Calculated properties

| Compound | Space group | System | Functional | Average volume per atom [Å³/atom] |
|---|---|---|---|---|
| Heusler Co2MnGa | Fm-3m | - | PBEsol | 11.2 |
| tetragonal CdIn2F4 | I4/mmm | under biaxial strain of +2.4% in the (001) plane | LDA | 16.1 |